TiHf2NbO8 (Pmmm, orthorhombic) was studied in DFT-PBEsol, where its mean atomic volume equals 11.8 Å³ per atom.
Within DFT (r2SCAN), a (11-20) slab of CaCd2P2 (P-3m1, trigonal) (8.5 Å slab) is found to have an ionization potential of 4.47 eV.
Within PET-OMAD-S (machine-learned potential), ordered Hf0.5Zr0.5Al3 (I4mm, tetragonal) is found to have a Voigt–Reuss–Hill shear modulus of 72.46 GPa, an E_VRH of 174.8 GPa, a second-order elastic constant C11 of 182.8 GPa, a second-order elastic constant C12 of 66.13 GPa, a second-order elastic constant C13 of 55.03 GPa and a second-order elastic constant C33 of 174.1 GPa.
A sheet of AlCl3 was studied in HSE06@PBE, where its ionization potential equals 8.91 eV.
Within PET-OMat-S (machine-learned potential), a (010) slab of ordered Zr0.5Ti0.5O2 (P2_1/m, monoclinic) (3.6 Å slab) is found to have a surface energy per unit area of 0.46 J/m2.
face-centered cubic platinum was studied in DFT-PBE (remark: doubtful), where its electronic density of states near the Fermi level (within about 0.4 eV) equals 1.493 states/eV per atom.
Within DFT (LDA), an isolated sheet of PbO (lead(II) oxide) (Pmn2_1, orthorhombic) (1-layer) is found to have an ionization potential of 5.01 eV.
Within vdW-DF, ZnAl3C3 (R3m, rhombohedral) is found to have an electronic density of states near the Fermi level (within about 0.2 eV) of 0.477 states/eV per atom.
Experimentally, bulk NaBr (rock-salt, Fm-3m) has a band gap of 7.5 eV (approximate). The (110) surface of rock-salt NaBr (Fm-3m) (4.2 Å film) was studied in DFT-PBE, where its theoretical smallest valence-to-conduction band gap at the same k-point equals 3.908 eV.
Within DFT-PBEsol, Sb_Te in CdTe (cadmium telluride) (Imm2, orthorhombic) (+1% (110) epitaxial strain, dopant fraction 1/16) is found to have a ΔE_sub of 1.48 eV.
Neutral Ta_Ti in TiTaNbN3 (Pmm2, orthorhombic) (24-atom cell, chemical potentials of the pure elements) was studied in DFT-PBEsol, where its formation enthalpy equals 0.44 eV.
A (010) slab of ordered Ga0.75Al0.25As0.5P0.5 (Cm, monoclinic) (5.9 Å slab) was studied in r²SCAN+D3(BJ)-ATM, where its EA equals 4.90 eV.
Within DFT (r2SCAN), neutral S_W (next to 5 S and 1 Se) in a sheet of W2MoS5Se (periodic cell with 27 atoms) (remark: doubtful) is found to have an EA of 4.95 eV.
Within PET-OMat-S (machine-learned potential), Sb_Se in NbMoS2Se2 (P-6m2, hexagonal) (1-in-8 replacement) (remark: doubtful: it includes the strain energy of another functional's geometry) is found to have a ΔE_sub of 1.59 eV.
Within DFT-PBEsol, ScIn3O6 (Cm) is found to have a theoretical energy gap of 1.79 eV.
Within DFT-PBEsol, neutral Th_i in ThRh3 (Pm-3m, cubic) (periodic cell with 32 atoms) is found to have an electronic density of states near the Fermi level (within about 0.4 eV) of 0.945 states/eV per atom.
Within SevenNet-0 (machine-learned potential), RhCo2 (P-3m1, trigonal) is found to have a mean atomic volume of 12.1 Å³ per atom.
A (11-20) slab of w-boron nitride (P6_3mc, hexagonal) (3.8 Å slab) was studied in DFT (LDA), where its surface energy per unit area equals 3.13 J/m2.
Ga_Si (next to 1 Ge and 3 Si) in Si2CGe (P3m1, trigonal) (25% Ga-doped) was studied in DFT-PBE (remark: doubtful), where its average bond length at the dopant site (4 nearest neighbors) equals 2.404 angstrom and its relative change in volume per atom equals -0.015 %.
A (010) slab of In2AlAs3 (Cc, monoclinic) (6.4 Å slab) was studied in DFT-PBE, where its EA equals 4.59 eV.
When SiC (hexagonal, P63mc) is measured, the mean surface energy is 3 J/m². Within r²SCAN+rVV10, a (10-10) slab of SiC (silicon carbide) (P6_3/mmc, hexagonal) (12.4 Å slab) (remark: doubtful: it includes the strain energy of another functional's geometry) is found to have a surface energy per unit area of 3.65 J/m2.
The (110) surface of Mg2AuCd (Fm-3m) (4.7 Å film) was studied in DFT-PBEsol, where its mean nearest-neighbour distance equals 2.819 angstrom, its z_max − z_min of the slab's atomic positions equals 2.576 angstrom and its minimum nearest-neighbour distance equals 2.771 angstrom.
Within SevenNet-l3i5+D3(BJ) (machine-learned potential), AgBiTeCl2 (Cmcm) is found to have an E_form of -0.57 eV/atom.
Within PBE+D4, a (001)-oriented slab of CuAsS (about 11 Å thick, with lithium in place of the outermost arsenic) is found to have an EA of 4.38 eV.
ordered Sn0.1Ge0.1Si0.8C (Pm, monoclinic) was studied in GFN1-xTB (tight binding), where its direction-averaged hole mass m_h (harmonic mean) equals 1.041 m₀, its Voigt–Reuss–Hill shear modulus equals 125.2 GPa, its E_VRH equals 309.9 GPa, its highest phonon frequency at q = 0 for the cell used in the calculation equals 816.7 cm-1 and its ΔH_mix relative to SnSi4C5 (R3m) and GeSi4C5 (R3m) equals -6.333 meV per atom.
Within DFT-PBEsol, neutral Va_N (site 3 of 3) in Hf3Zr3CN5 (P2/m, monoclinic) (24-atom cell, chemical potentials of the pure elements) is found to have a formation enthalpy of 3.37 eV.
CaC2-II (C2/c) was studied in DFT-PBE, where its theoretical energy gap equals 1.97 eV.
An isolated sheet of SnPtS2Se2 (Pm, monoclinic) (1-layer) was studied in DFT-PBE (remark: doubtful), where its ionization potential equals 5.37 eV.
As_Si (next to 2 Co and 2 Ni) in Co3NiSi8 (P-1, triclinic) (1-in-24 replacement) was studied in MACE-MPA-0 (machine-learned potential), where its ΔE_sub equals 0.97 eV.
BiSbSe3 (R3m) was studied in SevenNet-l3i5+D3(BJ) (machine-learned potential), where its second-order elastic constant C44 equals 23.92 GPa and its Hill-averaged Poisson ratio equals 0.301.
Within DFT-PBEsol, a neutral S vacancy (next to 1 Cd and 3 Hg) in Hg3Zn2CdS3Se3 (P31m) (36-atom cell, from the pure elements) is found to have a formation enthalpy of 1.67 eV.
A (010) slab of Ga3PAs2 (Imm2, orthorhombic) (18.0 Å slab) was studied in DFT (LDA), where its theoretical energy gap equals 0.79 eV.